DFT results

Ga1 S1 (Pnnm, No. 58), -1% uniaxial strain along [100]; hybrid DFT (HSE06); theoretical Eg 2.68 eV; vs measured: unstrained Ga1 S1 (phase not stated): band gap = 2.5 eV (indirect, bulk)
Cu2GaAlO4 (P-3m1), at 4 GPa; PET-OMAD-S (machine-learned potential); average lattice thermal conductivity at room temperature 26.75 W/mK; lattice thermal conductivity perpendicular to the c axis at room temperature 26.99 W/mK; c-axis phonon thermal conductivity κph at room temperature 26.26 W/mK; mean phonon thermal conductivity κph at room temperature, excluding phonon-isotope scattering 27.13 W/mK